r2SCAN+rVV10 predicts that the Fd-3m lanthanum zirconate (110)/Fm-3m rhodium (110) interface (remark: this method missed its lab check) has a clamped-ion relative permittivity of the film in the thickness direction of 4.48. r2SCAN+rVV10 with HSE06 band edges predicts that a F-43m cadmium selenide (110)/Ia-3 lutetium oxide (110) stack has a valence band lineup (CdSe measured from Lu2O3) of 1.66 eV and a conduction band lineup (CdSe measured from Lu2O3) of -2.66 eV.